| Compound | Space group | Case | Method | Remark | Difference in adsorption energy (H minus CO) at the r2SCAN level [eV] |
|---|---|---|---|---|---|
| CuTe$_{2}$Zn | R3m, No. 160 | slab: large | r2SCAN | +0.50 eV on another face | 0.87 |
| Cd$_{5}$Pd$_{2}$ | Ibam, No. 72 | slab: large | r2SCAN | +1.03 eV and +1.15 eV on other faces | 0.85 |